Calculated properties

Crystal & Space group & Theory & Remark & Heat of formation [eV atom⁻¹] \\
\hline
YSeO3F & P2_1/c, no. 14 & rSCAN & doubtful: it includes the strain energy of another functional's geometry & -2.6 \\
AuAg3 & Cmcm, no. 63 & DFT-HSE06 & doubtful: it includes the strain energy of another functional's geometry & 0.0 \\
InGaCrAlO6 & R3, no. 146 & OFR2 & - & -2.2 \\
HfZrTa4Mo2C6 & Pm, no. 6 & PET-MAD-S 1.6 (machine-learned potential) & - & -0.6 \\
Cu2InSn & Pmmn, no. 59 & DFT-PBEsol & - & 0.0 \\
HfZrH4S4 & C2/m, no. 12 & DFT (LDA) & - & -1.1 \\
Sc2Zn3Ge & Fmmm, no. 69 & DFT-r2SCAN & - & -0.5 \\
AsTe2 & C2/m & GAM & doubtful: it includes the strain energy of another functional's geometry & 0.1 \\
Ru4FeGa5 & P4/mmm, no. 123 & DFT (LDA) & doubtful: it includes the strain energy of another functional's geometry & -0.2 \\
BaAs3 & C2/m & mBEEF & - & -0.8 \\
WMoGe2 & P-6m2, no. 187 & optB88-vdW & doubtful: it includes the strain energy of another functional's geometry & 0.2 \\
Ta3W3Mo2 & Immm, no. 71 & vdW-DF3-opt2 & doubtful: it includes the strain energy of another functional's geometry & -0.1 \\
Sc6IrAs2 & P-62m, no. 189 & DFT-HSE06 & doubtful: it includes the strain energy of another functional's geometry & -1.0 \\
L21 MnRu2Sn & - & SevenNet-0 (machine-learned potential) & not the ground state & -0.1 \\
TiRhCoSn & F-43m, no. 216 & DFT (LDA) & not the ground state; doubtful: it includes the strain energy of another functional's geometry & -0.5 \\
CsCuF3 & P4/mbm, no. 127 & DFT-r2SCAN & - & -2.3 \\